Computed values

WC predicts that GeSi7 (R3) has an electronic DOS in a window of about ±0.4 eV centered on the Fermi energy of 0.131 states/eV per atom.